First-principles data

Formula; Symmetry; Theory; Remark; ΔEf [eV per atom]
BiIn₂Se; R3̄m, No. 166; PBEsol+SOC; doubtful: it includes the strain energy of another functional's geometry; -0.2
Sn₂NiCo₂; R3m, No. 160; AM05; doubtful: it includes the strain energy of another functional's geometry; 0.1
Al₃InP₂As₂; Amm2, No. 38; HSE06 hybrid DFT; -; -0.6
Cu₄Zr₂Si₃Ge; Amm2, No. 38; DFT (PBEsol); doubtful: it relaxed to a cell whose proportions differ from the given one's by over 8%; -0.5
GaNiPdTi; F4̄3m, No. 216; HSE06 hybrid DFT; doubtful: it includes the strain energy of another functional's geometry; -0.6
TaYC₂; R3̄m, No. 166; HSE06 hybrid DFT; -; -0.6
NbLaBa₂O₆; C2/m, No. 12; HSE06 hybrid DFT; -; -3.1
VRh2Ir; Ama2; PET-OMat-S (machine-learned potential); -; -0.4
HgP₂; Pna2₁, No. 33; r2SCAN meta-GGA; -; 0.0
RhHfP; P6̄2m, No. 189; r2SCAN meta-GGA; -; -1.2
ZnSrMgN₂; I4mm, No. 107; DFT-LDA; -; -0.7
Ga₂CuAgS₂Te₂; C2, No. 5; HSE06 hybrid DFT; -; -0.5